{"formula": "Np2Se5", "sg": "P42/nmc", "xc": "r2SCAN", "states at the Fermi level [per eV per atom]": 0.67}
{"formula": "Pt7GaGe2", "sg": "I4/mmm", "xc": "r2SCAN", "states at the Fermi level [per eV per atom]": 0.41}
{"formula": "ordered Zr0.5Ti0.5Co", "sg": "Fm-3m", "xc": "r2SCAN", "states at the Fermi level [per eV per atom]": 0.54}
{"formula": "ScZr2Si2", "sg": "P4/mbm", "xc": "r2SCAN", "states at the Fermi level [per eV per atom]": 0.66}
{"formula": "Ca2PtBi", "sg": "P4/mmm", "xc": "r²SCAN+rVV10", "states at the Fermi level [per eV per atom]": 0.28}
{"formula": "Er2Os3Ga10", "sg": "P4/mbm", "xc": "r2SCAN", "states at the Fermi level [per eV per atom]": 0.19}
{"formula": "Y4GaAlO", "sg": "Cmcm", "xc": "r2SCAN", "states at the Fermi level [per eV per atom]": 0.29}
{"formula": "Mg3Ti2TaN6", "sg": "C2/m", "xc": "r2SCAN", "states at the Fermi level [per eV per atom]": 0.21}
{"formula": "Ca8RhPt2", "sg": "Cm", "xc": "r2SCAN", "states at the Fermi level [per eV per atom]": 0.43}
{"formula": "SrLa7", "sg": "Fm-3m", "xc": "r2SCAN", "states at the Fermi level [per eV per atom]": 1.33}
{"formula": "Y2NiIr4Ge3", "sg": "P-4m2", "xc": "r2SCAN", "states at the Fermi level [per eV per atom]": 0.49}
{"formula": "Nb7Fe3B8", "sg": "P6/mmm", "xc": "r2SCAN", "states at the Fermi level [per eV per atom]": 0.26}